Calculated properties

Within r2SCAN, CsPN2 (C2/c, #15) is found to have an energy separation between the two highest valence bands of 1.28 eV.
FrRbHgF4 (I4mm, #107) was studied in r2SCAN, where its energy separation between the two highest valence bands equals 0.07 eV.
Within r2SCAN, CaB4S7 (Pmn2_1, #31) is found to have an energy separation between the two highest valence bands of 0.00 eV.
Li2CaPbBr6 (R3, #146) was studied in r2SCAN+rVV10, where its energy separation between the two highest valence bands equals 0.48 eV.
Cs2SnAs2Se9 (P2_1, #4) was studied in r2SCAN+rVV10, where its energy separation between the two highest valence bands equals 0.00 eV.
YPdF5 (P-1, #2) was studied in r2SCAN, where its energy separation between the two highest valence bands equals 0.21 eV.
Within r2SCAN, NaGaGeO4 (I-4, #82) is found to have an energy separation between the two highest valence bands of 0.10 eV.
Within r2SCAN+rVV10, C24H26Cl14N4Si (C2/m, #12) is found to have an energy separation between the two highest valence bands of 0.07 eV.
Ba2Se3 (C2/m, #12) was studied in r2SCAN+rVV10, where its energy separation between the two highest valence bands equals 0.42 eV.
Na4Tb3ScS8 (R-3m, #166) was studied in r2SCAN, where its energy separation between the two highest valence bands equals 0.00 eV.
C14H10N2Se (C2/c, #15) was studied in r2SCAN+rVV10, where its energy separation between the two highest valence bands equals 0.00 eV.
Within r2SCAN+rVV10, FrCeAuS3 (Cmcm, #63) is found to have an energy separation between the two highest valence bands of 0.00 eV.